Simulation summary

cubic aluminum antimonide, under 4.5 GPa by GW (G₀W₀@PBE) => calculated band gap 1.6 eV [observed: AlSb (F-43m) at ambient pressure: band gap = 1.6 eV (300 K)]